Computed values

r2SCANh predicts that tetragonal Zn$_{10}$Si$_{9}$P$_{16}$Te$_{4}$ (I-4, no. 82) (remark: without LO-TO splitting) has a highest zone-center phonon frequency of 495 cm⁻¹. HSE06+D3 gives monoclinic SnSbSeSF (C2/m, no. 12) (remark: without LO-TO splitting) a highest zone-center phonon frequency of 368 cm⁻¹. r2SCANh predicts that KHI2 (P21/c) (remark: without LO-TO splitting) has a highest zone-center phonon frequency of 1515 cm⁻¹. r2SCAN+rVV10 gives monoclinic SnNa$_{3}$Cl$_{7}$ (Cm, no. 8) (remark: without LO-TO splitting) a highest zone-center phonon frequency of 308 cm⁻¹. r2SCANh predicts that monoclinic TaSrO$_{2}$N (Cc, no. 9) (remark: without LO-TO splitting) has a highest zone-center phonon frequency of 1005 cm⁻¹. r2SCAN meta-GGA predicts that Y2Ti3O9 (P212121) (remark: without LO-TO splitting) has a highest zone-center phonon frequency of 870 cm⁻¹. r2SCANh gives Y3Ge6N11 (P4bm) (remark: without LO-TO splitting) a highest zone-center phonon frequency of 1053 cm⁻¹. r2SCAN meta-GGA predicts that rhombohedral RhInO$_{3}$ (R-3, no. 148) (remark: without LO-TO splitting) has a highest zone-center phonon frequency of 635 cm⁻¹.